First-principles data

Calculations on the (010) surface of In3Ga2As3Sb2 (Imm2) (6.5 Å film) with PET-OMAD-S (machine-learned potential) yield a surface energy of 0.5 J/m².
Calculations on a neutral lanthanum-site vacancy (V_{La}) in La2NiIn10 (I4/mmm) (26-atom cell) with HSE06 (remark: doubtful) yield a density of states within about 0.4 eV of the Fermi level of 0.250 states/eV per atom.
Calculations on the (100) surface plane of AgCuAl2Te4 (I-42m) (15.2 Å film) with N12 (remark: doubtful: it includes the strain energy of another functional's geometry) yield a surface energy of 0.7 J/m².
With HISS, we obtain for the (11-20) surface plane of ScAu2Zn2Ga (P-3m1) (8.9 Å film) a calculated band gap of 0.0 eV.
With HSE06, we obtain for Ba2MgH6 (Fm-3m) a calculated smallest direct gap of 3.361 eV.
With GGA-PBEsol, we obtain for Cr3Mn4 (I4/mmm) an elastic constant C33 of 470.3 GPa, an elastic constant C44 of 120.5 GPa, a Poisson's ratio (Hill average) of 0.305, a longitudinal speed of sound in a polycrystal of 7.511 km/s, a transverse speed of sound in a polycrystal of 3.976 km/s and an elastic Debye temperature of 599.9 K.
Calculations on the (010) surface plane of ScGaN2 (C2/m) (4.6 Å film) with HSE12s (remark: doubtful: the cell's symmetry or starting geometry may have kept it from a lower structure) yield a calculated smallest direct gap of 0.616 eV.
With r²SCAN+D3(BJ)-ATM, we obtain for a neutral Si vacancy (site 1 of 2) in In2SiO5 (P-1) (32-atom cell, from the pure elements) a formation energy of 15.2 eV.
With GGA-PBEsol, we obtain for Nb substituting for Ta (site 4 of 4) in a sheet of Ta4WSe10 (1 in 8) a density of states within about 0.4 eV of the Fermi level of 0.503 states/eV per atom.
Calculations on Ta2V3Mo (R-3m) with r²SCAN+SOC yield a formation energy of -0.2 eV per atom.
Calculations on sulfur-site iodine (I_{S}) (site 1 of 4) in SeS2 (P1) (6.25% I) with r²SCAN+D3(BJ) yield a net spin moment of the cell of 1 μB and a largest spin moment on one atom of 0.325 μB.
With HSE06, we obtain for the (010) surface of Sc6Sb5Se (C2/m) (18.3 Å film) a density of states within about 0.2 eV of the Fermi level of 0.266 states/eV per atom.
With r²SCAN, we obtain for a (10-10) film of Be3N2 (about 7 Å thick, with Zn for the outermost Be) an ionization energy of 4.4 eV.
With HISS, we obtain for a sheet of In3SeF7 (P3m1) (1 layer) a calculated band gap of 4.9 eV.
With vdW-DF3-opt2, we obtain for a neutral hafnium-site vacancy (V_{Hf}) in Hf2NiAl3 (R-3m) (24-atom cell) a density of states within about 0.4 eV of the Fermi level of 0.714 states/eV per atom.
Calculations on the neutral indium self-interstitial (In_{i}) in Sc6In2N (Fm-3m) (36-atom cell, from the pure elements) with GGA-PBEsol yield a formation energy of 3.1 eV.
Calculations on Mg2Sc2Pd5Pt7 (I-42m) with MACE-MPA-0 (machine-learned potential) yield a bulk modulus of 152 GPa.
With GGA-PBEsol, we obtain for the (11-20) surface plane of MgTiN2 (R-3m) (4.5 Å film) a surface energy of 3.0 J/m².
With GGA-PBEsol, we obtain for a (11-20) film of RbPdF6 (about 8 Å thick (on the ordered crystal's own axes)) a lattice constant a of 5.109 Å, a lattice constant b of 6.713 Å, a mean distance to the nearest neighbour of 2.004 Å and a height between the outermost atoms of 6.555 Å.
With GGA-PBEsol, we obtain for Pt2CuIn4 (R-3m) a density of states within about 0.2 eV of the Fermi level of 0.437 states/eV per atom, a shear modulus (Hill average) of 20.14 GPa, a Young's modulus (Hill average) of 56.49 GPa, an elastic constant C11 of 107.1 GPa, an elastic constant C12 of 85.84 GPa and an elastic constant C13 of 85.15 GPa.
With PBEsol+DMFT, we obtain for the (010) surface of IrCoNiAl3 (Amm2) (6.2 Å film) a largest lasting moment of a d shell in the paramagnet of 0.454 μB, a largest instantaneous moment of a d shell of 1.454 μB and a mass enhancement of the quasiparticles of 1.407.
Calculations on LaCoIr (Imma) with GGA-PBEsol yield a density of states within about 0.4 eV of the Fermi level of 1.206 states/eV per atom.
Calculations on the (010) surface plane of Ba6PtS5 (C2/m) (20.1 Å film) with rev-vdW-DF2 (remark: doubtful: it includes the strain energy of another functional's geometry) yield a surface energy of 0.8 J/m².
Calculations on the (11-20) surface of NaO (P63/mmc) (3.7 Å film) with r²SCAN+D4 yield a surface energy of 0.7 J/m².